Computed values

We ran r2SCAN+U on Fe2CrVO6 (R3) and found that its largest atomic moment is 3.89 μB, its magnetisation is 0.58 T and its lead of parallel spins over the best other order is -157 meV per magnetic atom.
We ran r2SCAN+rVV10 on Hg2SnSiAs4(103) (I-4) and found that its surface energy is 0.66 J/m2.
We ran r2SCAN+rVV10 on PdTa2O7 (P21/c) and found that its net magnetic moment is 0.00 μB/atom.
When MgGaZrN3 (R3m) is calculated with DFT (r2SCAN), the formation energy is -1.20 eV/atom.
We ran DFT (r2SCAN) on Hf3Zn2(105) (I4/mmm) and found that its work function is 4.34 eV.
We ran DFT (r2SCAN) on NaSrP(10-11) (P-62m) (remark: may be polar) and found that its surface energy is 0.72 J/m2.
When TiAuP (Pnma) is calculated with r2SCAN+rVV10, the volume is 16.1 Å³/atom.
When La7B (P63/mmc) is calculated with DFT (r2SCAN) (remark: the magnetic order is undecided), the largest atomic moment is 0.30 μB, the magnetisation is 0.05 T, the size of the spin polarisation at Fermi level is 33 % and the lead of parallel spins over the best other order is 1 meV per magnetic atom.
When NiAs-type MnO (P63/mmc) is calculated with a study of an altermagnet's splitting in HSE06 (with r2SCAN+U's k-mesh correction) (remark: from a coarse k-mesh), the mean altermagnetic splitting in HSE06 is 0.103 eV.
When Ti2NiAl3 (P63/mmc) is calculated with DFT (r2SCAN), the net magnetic moment is 0.42 μB/atom.
We ran DFT (r2SCAN) on W2B (ditungsten boride) (Fddd) and found that its shear modulus is 176.7 GPa and its Young's modulus is 453 GPa.
We ran hybrid DFT (HSE06) on Ba2ThZr4N8 (I4/mmm) and found that its calculated band gap is 0.98 eV.
When Si4C3NF (Pnma) is calculated with DFT (r2SCAN), the shear modulus is 53 GPa and the Young's modulus is 130 GPa.
When Sr4CoFeN4 (P21/m) is calculated with DFT (r2SCAN), the density is 4.80 g/cm³, the energy above competing phases is 51 meV/atom and the cohesive energy is 4.26 eV/atom.
When Mn4RhSiB2 (I4/mcm) is calculated with DFT (r2SCAN), the bulk modulus is 143 GPa.
When Pb2TiO6 (P2/c) is calculated with r2SCAN+rVV10, the density is 8.35 g/cm³, the energy above competing phases is 48 meV/atom and the cohesive energy is 4.90 eV/atom.
We ran DFT (r2SCAN) on MnAl2Sn (Pmmn) and found that its calculated band gap is 0.00 eV.
When RbN (P4/nmm) is calculated with DFT (r2SCAN) (remark: the magnetic order is undecided), the largest atomic moment is 0.15 μB, the magnetisation is 0.01 T and the size of the spin polarisation at Fermi level is 3 %.
When Rb3ZnSbSe (R3m) is calculated with hybrid DFT (HSE06), the calculated band gap is 1.39 eV.
We ran DFT (r2SCAN) on CoPd5Si3 (Amm2) (remark: the magnetic order is undecided) and found that its largest atomic moment is 1.63 μB, its magnetisation is 0.00 T, its size of the spin polarisation at Fermi level is 0.00 % and its lead of parallel spins over the best other order is -4 meV per magnetic atom.
When Ti3Mn5Al (P63/mcm) is calculated with DFT (PBEsol), the density is 6.51 g/cm³, the energy above competing phases is 11 meV/atom and the states at Fermi level is 1.04 per eV per atom.
When CsH (cesium hydride) (Pm-3m) is calculated with r2SCAN+rVV10, the formation energy is -0.30 eV/atom. Experiment gives CsH (Fm-3m) a formation enthalpy of -54.18 kJ/mol (298 K).
We ran DFT (r2SCAN) on Ti3Rh5 (Pbam) and found that its formation energy is -0.84 eV/atom.
We ran r2SCAN+rVV10 on Bi2CrSbS6 (P21/c) and found that its density is 5.56 g/cm³, its energy above competing phases is 42 meV/atom and its cohesive energy is 3.55 eV/atom.
We ran r2SCAN+rVV10 on Li3NbTe4 (P-43m) and found that its bulk modulus is 9 GPa.
We ran r2SCAN+U on CrO2 (Pbcn) and found that its largest atomic moment is 1.97 μB, its magnetisation is 0.83 T, its size of the spin polarisation at Fermi level is 100 % and its lead of parallel spins over the best other order is 72.9 meV per magnetic atom. Experiment gives CrO2 (rutile, P42/mnm) a saturation magnetisation of 0.647 T (293 K).
We ran DFT (r2SCAN) on ZrMoN2(10-13) (P63/mmc) and found that its surface energy is 1.27 J/m2.
We ran DFT (r2SCAN) on Sr4HfTiO8 (C2/m) and found that its calculated least direct gap is 3.10 eV.
When Be3SiB2 (Pnma) is calculated with DFT (r2SCAN), the shear modulus is 183 GPa and the Young's modulus is 398 GPa.
When CsCuTe4 (P213) is calculated with r2SCAN+rVV10, the net magnetic moment is 0.00 μB/atom.
We ran r2SCAN+rVV10 on FeIrGa (C2/m) and found that its largest atomic moment is 3.11 μB, its magnetisation is 0.89 T, its size of the spin polarisation at Fermi level is 43 % and its lead of parallel spins over the best other order is 67 meV per magnetic atom.
We ran r2SCAN+rVV10 on Fe2ZrS7 (Pmn21) and found that its formation energy is -0.85 eV/atom.